## AgZr3Se6 in P-31m
r2SCAN+rVV10 results
mass per unit volume: 5.86 g/cm^3
energy relative to the most stable decomposition products: 42 meV per atom
cohesive energy of the solid: 5.10 eV/atom
D(EF): 0.34 per eV per atom

## TaRhSb in F-43m
r²SCAN results
mass per unit volume: 11.43 g/cm^3
cohesive energy of the solid: 5.60 eV/atom
D(EF): 0.86 per eV per atom

## LiCuS in Cmme
r2SCAN+rVV10 results
mass per unit volume: 3.40 g/cm^3
energy relative to the most stable decomposition products: 53 meV per atom
cohesive energy of the solid: 3.76 eV/atom

## AgMnF₃ in Fddd
r2SCAN+U results
mass per unit volume: 4.52 g/cm^3
energy relative to the most stable decomposition products: 97 meV per atom

## Ca₂RuSi₂ in C2/m
r²SCAN results
mass per unit volume: 3.80 g/cm^3
cohesive energy of the solid: 4.58 eV/atom
D(EF): 0.46 per eV per atom

## FeCl₃ in R-3c
r2SCAN+U results
mass per unit volume: 3.10 g/cm^3
experimental value: FeCl3 (R-3): density = 2.898 g/cm³ (298 K)

## RhNbO4 in Cmmm
r²SCAN results
mass per unit volume: 6.40 g/cm^3
energy relative to the most stable decomposition products: 33 meV per atom
cohesive energy of the solid: 5.91 eV/atom

## RbNaSe in P4/nmm
r2SCAN+rVV10 results
mass per unit volume: 3.42 g/cm^3
energy relative to the most stable decomposition products: -47 meV per atom
cohesive energy of the solid: 2.86 eV/atom

## AcTh₂H₆ in I4/mmm
r2SCAN+rVV10 results
mass per unit volume: 8.82 g/cm^3
energy relative to the most stable decomposition products: -7 meV per atom
cohesive energy of the solid: 4.04 eV/atom
D(EF): 0.20 per eV per atom

## NiCr₂O₄ in Fd-3m
PBE results
mass per unit volume: 5.20 g/cm^3
energy relative to the most stable decomposition products: 56 meV per atom
cohesive energy of the solid: 5.24 eV/atom
D(EF): 0.63 per eV per atom
experimental value: density = 5.27 g/cm³ (spinel)

## NiPdS₂ in Pm
PBE results
mass per unit volume: 5.86 g/cm^3
energy relative to the most stable decomposition products: 13 meV per atom
cohesive energy of the solid: 4.02 eV/atom
D(EF): 0.05 per eV per atom

## ordered RaTe₀.₈Se₀.₂ in I4/m
r2SCAN+rVV10 results
mass per unit volume: 6.29 g/cm^3
energy relative to the most stable decomposition products: 12 meV per atom
cohesive energy of the solid: 4.14 eV/atom

## Sr₂NiH₂O₂ in I4/mmm
r²SCAN results
mass per unit volume: 5.28 g/cm^3
energy relative to the most stable decomposition products: 26 meV per atom
cohesive energy of the solid: 4.37 eV/atom

## CsCeAuSe3 in Cmcm
r2SCAN+rVV10 results
mass per unit volume: 6.55 g/cm^3
energy relative to the most stable decomposition products: -26 meV per atom
cohesive energy of the solid: 4.26 eV/atom

## LiNbN2 in Pnma
r2SCAN+rVV10 results
mass per unit volume: 4.54 g/cm^3
energy relative to the most stable decomposition products: 8 meV per atom
cohesive energy of the solid: 5.67 eV/atom

## LaEuMg in I4mm
PBE results
mass per unit volume: 5.08 g/cm^3
cohesive energy of the solid: 2.60 eV/atom
D(EF): 1.05 per eV per atom

## NaSrIrH₆ in F-43m
r²SCAN results
mass per unit volume: 4.96 g/cm^3
energy relative to the most stable decomposition products: -50 meV per atom
cohesive energy of the solid: 3.32 eV/atom

## LuOBr in P4/nmm
r²SCAN results
mass per unit volume: 7.33 g/cm^3
energy relative to the most stable decomposition products: 20 meV per atom
cohesive energy of the solid: 5.94 eV/atom

## Ni₉Ga₇ in Immm
r²SCAN results
mass per unit volume: 9.00 g/cm^3
energy relative to the most stable decomposition products: 54 meV per atom
cohesive energy of the solid: 4.19 eV/atom
D(EF): 0.53 per eV per atom

## Zr₅BSb₃ in P6₃/mcm
r²SCAN results
mass per unit volume: 7.64 g/cm^3
cohesive energy of the solid: 5.59 eV/atom
D(EF): 0.314 per eV per atom

## NaBaZn₃As₃ in P4/nmm
r²SCAN results
mass per unit volume: 5.49 g/cm^3
energy relative to the most stable decomposition products: 18 meV per atom
cohesive energy of the solid: 2.73 eV/atom

## Mg₃Rh₅B₂ in P4/mbm
PBE results
mass per unit volume: 7.60 g/cm^3
energy relative to the most stable decomposition products: -36 meV per atom
cohesive energy of the solid: 5.12 eV/atom
D(EF): 0.32 per eV per atom

## VAu in P4/mmm
PBE results
mass per unit volume: 12.88 g/cm^3
energy relative to the most stable decomposition products: 93 meV per atom
cohesive energy of the solid: 4.19 eV/atom
D(EF): 1.16 per eV per atom

## MgMn2O4 in I41/amd
r²SCAN results
mass per unit volume: 4.33 g/cm^3
energy relative to the most stable decomposition products: -4 meV per atom
cohesive energy of the solid: 5.15 eV/atom